At the DFT (r2SCAN) level, a neutral Pt vacancy (site 1 of 5) in Pt5Cu3 [P1] (24-atom cell, Cu-rich) shows a formation energy of 1.22 eV.

According to DFT-PBEsol, a substitutional manganese impurity at the cobalt site (next to 9 Co and 3 Cu) in rhombohedral Cu3Ni2Co3 [R3m] (8.33% Mn-doped) has a density of states N(E) averaged over approximately EF ± 0.4 eV of 1.061 states/eV per atom, an electron spin polarization in an energy window around EF of -36.70 %, a total spin magnetic moment of the cell of 21.67 μB and a maximum spin magnetic moment on a single atom of 2.566 μB.

According to DFT (r2SCAN), Na substituting for Al in AlSb [F-43m] (1 in 16) has a lattice constant a of 6.213 Å, an average nearest-neighbor distance at the 4-coordinate dopant site of 2.921 Å and a volume change per atom of 1.747 %.

At the DFT (r2SCAN) level, a substitutional calcium impurity at the zinc site in hexagonal zinc sulphide (1 out of 18) shows a substitution energy E_sub of -1.74 eV.

At the hybrid DFT (HSE06) level, the (001) surface of HgP2 [P43212] (9.8 Å film) shows an electron affinity χ of 3.21 eV.

According to DFT (r2SCAN), a substitutional titanium impurity at the tantalum site (site 3 of 3) in tetragonal ordered Ta0.75Nb0.25Mo [P4/mmm] (1 out of 12) has a lattice constant a of 4.543 Å, a lattice constant c of 6.426 Å, an average nearest-neighbor distance at the 8-coordinate dopant site of 2.783 Å and a volume change per atom of -0.377 %.

At the DFT (r2SCAN) level, rhombohedral ZnAgAu2 [R-3m] shows a theoretical VBM–CBM gap of 0.00 eV.

According to HSE06+D3(BJ), a 2D slab of monoclinic Ga4In2Te5Se [Cm] (1L) has a theoretical VBM–CBM gap of 2.15 eV.

According to DFT (r2SCAN), Sb substituting for Se in a sheet of InGaSeTe (1 in 9) (remark: doubtful) has a WF of 5.74 eV.

According to r2SCAN+SOC, a substitutional lead impurity at the indium site in orthorhombic BiAu2In [Pmmn] (1 out of 8) (remark: doubtful: it includes the strain energy of another functional's geometry) has a substitution energy E_sub of 0.60 eV.

At the BEEF-vdW level, Ag substituting for Cd (next to 1 S and 3 Se) in Cd5HgS2Se4 [P3] (1 in 15) shows a theoretical maximum gap around the Fermi energy of 0.281 eV and a theoretical highest occupied to lowest unoccupied eigenvalue gap of 0.000 eV.

At the HSEsol level, hexagonal AlPtTi [P63/mmc] shows a density of states N(E) averaged over approximately EF ± 0.4 eV of 0.511 states/eV per atom.

According to hybrid DFT (HSE06), the neutral indium vacancy in orthorhombic indium titanate [Cmcm] (calculated in a cell of 48 atoms) has a mean radial displacement of the defect's first coordination shell (positive outward) of 0.154 Å and a maximum atomic displacement in the host lattice of 0.418 Å.

At the HISS level, triclinic CoCrTe2Br2 [P-1] shows a maximum spin magnetic moment on a single atom of 3.410 μB.

According to DFT (r2SCAN), a neutral O vacancy (site 1 of 2) in KNaWO2F4 [P4/nmm] (36-atom cell, from the pure elements) has a formation energy of 3.82 eV.

According to DFT-PBEsol, the (100) surface of LaAuInGa2 [Imm2] (6.5 Å film) has a WF of 3.99 eV.